HSE06 predicts that ordered AgSn0.5Ge0.5Br3 (R3, no. 146) has a calculated band gap of 2.95 eV.